Crystal & Symmetry & System & Theory & Mean tensile surface stress (τ$_{11}$ + τ$_{22}$)/2 [N/m] \\
\hline
(0001)-oriented lanthanum fluoroselenide surface & P6$_{3}$/mmc & top layer half a layer of LaF, then Se & r2SCAN & 0.6 \\
Sr5AgGa2 & I4/mcm & (001) surface, ending in half a plane of Ag over 2 Sr & r2SCAN & -0.7 \\
(001)-oriented ErCoSi surface & Pnma & top layer Er, then Si & r2SCAN & 1.1 \\
(103)-oriented Sr$_{2}$Cu$_{3}$O$_{4}$Br$_{2}$ surface & I4/mmm & top layer half a layer of Cu, then O$_{2}$Br & r2SCAN & 0.3 \\
(10-12)-oriented LiBaSb surface & P6$_{3}$/mmc & top layer LiSb, then 2 Ba & r2SCAN+rVV10 & 0.1 \\
(001)-oriented Ba$_{3}$Sb$_{4}$O surface & P2$_{1}$/c & top layer Ba, then Ba and Sb & r2SCAN+rVV10 & 0.2 \\
(10-2)-oriented ammonium metaarsenite surface & P2$_{1}$/c & top layer H, then N & r2SCAN+rVV10 & 0.5 \\
(103)-oriented LuNi$_{2}$Si$_{2}$ surface & I4/mmm & top layer Ni, then Si & r2SCAN & 0.8 \\
(110)-oriented La$_{2}$Ni$_{2}$In surface & Pbam & top layer In, then Ni & r2SCAN & 1.0 \\
(100)-oriented MgCu2-type BaPd$_{2}$ surface & - & top layer half a layer of Ba, then 2 Pd & r2SCAN & 1.0 \\
(011)-oriented wolframite-type gallium orthotantalate surface & P2/c & top layer O, then Ga & r2SCAN & 0.3 \\
(100)-oriented α-Rh$_{2}$As surface & - & top layer half a layer of As, then 2 Rh & r2SCAN & 1.0 \\
(001)-oriented RbSbBrF$_{3}$ surface & P-1 & top layer F, then Rb & r2SCAN & 0.1 \\
(010)-oriented CuCdAlS$_{3}$ surface & Cm & top layer CuCdAlS$_{3}$, then CuCdAlS$_{3}$ & r2SCAN & 0.3 \\
(111)-oriented CsCl-type HoRh surface & - & top layer half a layer of Rh, then Ho & r2SCAN & 2.2 \\
Ca5Ga3 & I4/mcm & (001) surface, ending in half a plane of Ga over 2 Ca & r2SCAN & -0.6 \\